Computed values

Ga-Zn-O in the amorphous phase (Ga:Zn at. ratio 1:5), O atom (bonded to 4 Zn; 3.98 Å from the defect) at interstitial H (charge +1; as a hydroxyl; nearest metals Zn at 2.6 Å, Zn at 2.7 Å, Zn at 2.8 Å, Zn at 3.0 Å and Zn at 3.0 Å) by LAK on r²SCAN geometries (remark: such values missed their lab check; a learned potential made the glass; includes a lasting rearrangement of the glass) -> nuclear quadrupole coupling constant C_Q of ¹⁷O 1.89 MHz
Mo(N(CH₃)₂)4* dissociation to Mo(CH₃NCH₂)(N(CH₃)₂)3* + H* on the Mo(110) slab with a pre-existing Si adlayer of 14.3 atoms per nm², cell cross-section 1.75 nm^2 by rev-vdW-DF2 (remark: this method puts whole depositions too far uphill; includes a transfer of charge that depends on the cell, and is probably overstated; an adsorbed state may be short-lived; the surface itself rearranges) -> ΔE_rxn (species adsorbed separately) -1.63 eV
Si(100) 2×1 with both atoms of every dimer bearing one F, etch step (*Si)2(*SiF)Si• + CH3F(g) → (*Si)2(*SiF)SiF + CH3(g) (the dangling bond taking F from CH3F), 1.18 nm^2 surface supercell by r²SCAN+rVV10 (remark: not checked against measurements) -> adsorption energy of the unreacted molecule (negative = exothermic) -0.46 eV, reaction energy from the separated reactants to the separated products -0.95 eV, ΔE from separated reactants to adsorbed products, prior to desorption -1.11 eV, energy to desorb the gaseous product 0.17 eV
a-SiO₂ with an OH site density of 4.1 sites/nm², reaction O-H* + Ru(acac)2(CO)2 → O-Ru(acac)(CO)2* + Hacac (Ru(acac)2(CO)2 = bis(acetylacetonato)dicarbonylruthenium) at a full inhibitor layer of bis(dimethylamino)dimethylsilane (bound by SiMe2(NMe2)2 + H* → SiC4H12N* + C2H7N; 2.1 per nm²), simulation cell cross-section 1.45 nm² by ωB97M-V//r²SCAN+rVV10 (remark: not checked against measurements; a structure isn't fully relaxed; one patch of a glass that a learned potential made; the slab has a lower form; the top may be a constrained point on the way into the layer) -> TS energy relative to separated reactants 1.24 eV, inhibitor-induced shift in transition-state energy (inhibited minus uninhibited surface, each at its best site) 1.47 eV
RuAl [Pm-3m], step along [001] on the (110) surface, unreconstructed, one layer high, from the vicinal (430) surface with terraces 14.7 Å wide, lowest-energy edge termination in PBEsol at midway chemical potentials, whose least coordinated atom is Al with 8 neighbours, with 0.5 more Al atoms per period than the crystal and its terraces would have by LDA on rescaled PBEsol geometries (remark: such dipoles came out smaller than the few measured ones) -> step dipole per period along the edge (positive values lower the work function) 0.221 D
the aqueous cleavage of the Si-C bond of Si(CH2SiH3)(OH)2-CH2SiH3 (a cluster model of SiC or SiCO) by OH⁻, 3 further explicit waters, etchant at 1 mol/L, associative path by DLPNO-CCSD(T)/CBS//B3LYP-D4 plus ωB97M-V/SMD solvation (remark: this method missed its lab check) -> ΔG_RC relative to isolated reactants (T = 25 °C) -9.1 kJ mol⁻¹, ΔG‡(TS1) vs. separated reactants (Si–O formation, 25 °C) 58.6 kJ mol⁻¹, ΔG(INT) vs. separated reactants (adduct, 25 °C) 41.1 kJ mol⁻¹, Gibbs free energy change ΔG on going from the separated reactants to the second TS (Si–C scission and hydrogen transfer) at 25 °C 104.1 kJ mol⁻¹, Gibbs energy ΔG of the post-reactive complex relative to the reactants at infinite separation (25 °C) -87.2 kJ mol⁻¹
gas-phase reaction CH3C(O)OH + cyclo[OSiH2OSiH2OSiH2OSiH2] → CH3C(O)OSiH2OSiH2OSiH2OSiH2OH, second reactant: a molecular model of a siloxane ring of four Si; surface modeled: silica by ωB97X-D3(BJ) -> hydrogen–oxygen distance across the broken bond in the product 2.05 Å, Mayer bond order of the broken H-O bond in the product 0.00, length of the newly formed H–O bond in the product 0.97 Å, Mayer bond order of the new H-O bond in the product 0.93, length of the newly formed Si–O bond in the product 1.70 Å, Mayer bond order of the new Si-O bond in the product 1.02
ZnInGaO₄ [R3m], vacant O lattice site, ordered cell, site: O (nearest neighbors 1 Ga, 3 Zn), charge state: +2, carrier scattering excluded, directional avg. by r²SCAN + T-matrix and Boltzmann transport (remark: this method missed its lab check on dopants that give free carriers; the defect's scattering is probably a little low; the real, disordered material conducts heat much less well; a lower structure may have been missed; this charge state may not be the stable one) -> lattice contribution to the thermal conductivity at 300 K with 1 × 10¹⁷ defects per cm³ 24.7 W/mK, k_L (300 K, defect conc. 1e18 cm⁻³) 24.6 W/mK, κ_ph (T = 300 K, n_def = 1 × 10¹⁹ cm⁻³) 23.5 W/mK, κ_ph (T = 300 K, N_def = 1 × 10²⁰ cm⁻³) 18.4 W/mK, lattice part of the thermal conductivity at 300 K with 1 × 10²¹ defects per cm³ 9.96 W/mK
the reaction SiClF3* → SiF3* + Cl* on Si-terminated Mo3Si(110) by harmonic transition-state theory on RPBE//rev-vdW-DF2 (remark: the reactant is unbound in this method, so this means little) -> log10(k_f/s⁻¹) at 200 °C 4.3, log10(k_f/s⁻¹) at 300 °C 5.6, log10(k_f/s⁻¹) at 400 °C 6.5
reaction TiCpCl3* → TiCl3* + (Cp)* on Si-terminated TiSi(210) (axes b < c < a) by r²SCAN+rVV10//rev-vdW-DF2 (remark: the same calculation in rev-vdW-DF2 missed its lab check; DFT didn't follow the whole path) -> E_a from the adsorbed reactant 0.85 eV, E_TS relative to the gas-phase reactant -1.24 eV
aqueous cleavage of the Si-O bond of Si(OSi(OH)3)(OH)2-OSi(OH)3 (a cluster model of SiO2) by HF2⁻, explicit solvation by 3 further H2O, 1 mol dm⁻³ etchant, associative mechanism as an alternative to the lowest route found by ωB97M-V/C-PCM//B3LYP-D4 (remark: this method missed its lab check) -> effective activation Gibbs energy at 25 °C (maximum rise above the lowest preceding minimum, reactants included) 44.7 kJ mol⁻¹
gas-phase reaction Ir(MeCp)(chd) + H2O → Ir(OH)(chd) + MeCpH, chd: 1,3-cyclohexadiene by ωB97M(2)//PBE0-D3(BJ) (remark: not checked against measurements; the saddle lies below the separated products; the barrier from the reactants' complex may be much higher) -> Δ‡H (one step, 298 K, from separated reactants) 169.1 kJ mol⁻¹
gas-phase dissociative ionization e⁻ + Al(vinyl)3 → Al(vinyl)2⁺ + C2H3 + 2 e⁻ by PBE0-D3(BJ)//ωB97X-D3(BJ) (remark: not checked against measurements) -> 0 K thermochemical limit for the reaction 10.08 eV
amorphous Al2O3 with 7.2 OH per nm², H2 adsorbed on a full inhibitor layer of acetylacetone (enol) (bound by Hacac + OH* → C5H7O2* + H2O; 3.6 per nm²), 1.11 nm² cell by transition-state theory on optB88-vdW//r²SCAN+rVV10 (remark: r2SCAN+rVV10 missed its lab check on layers' densities and losses; one patch of a glass that a learned potential made; the slab has a lower form) -> 150 °C rate constant for desorption as the intact molecule, as log10(k/s⁻¹) 12.6, 250 °C rate constant for desorption as the intact molecule, as log10(k/s⁻¹) 12.8, 350 °C rate constant for desorption as the intact molecule, as log10(k/s⁻¹) 12.9, 450 °C rate constant for desorption as the intact molecule, as log10(k/s⁻¹) 13.0
MoP [P-6m2], Ru migration by the vacancy mechanism, on Mo's site, paired with a vacancy of Mo, rich limits set by the pure elements or spontaneous vacancies, ignoring other compounds by DFT-r2SCAN (remark: this method missed its lab check; a structure wasn't relaxed in its final electronic state; a saddle isn't fully relaxed; diffusion in real samples may be far faster) -> activation energy of diffusion with equilibrium vacancies, Mo-rich 6.02 eV, activation energy of diffusion with equilibrium vacancies, P-rich 4.60 eV
gas-phase dissociation Zn(allyl)Cl → Zn(allyl) + Cl by CCSD(T)//ωB97X-D3(BJ) (remark: not checked against measurements) -> D_0 4.62 eV